Compound, Symmetry, Functional, Remark, "Average κL at 300 K (BTE, r2SCAN) [W/m-K]"
Li6Hf2Zr5TiNi8In6Pb2, Cm, Boltzmann equation in r2SCAN, without scattering by electrons, 0.84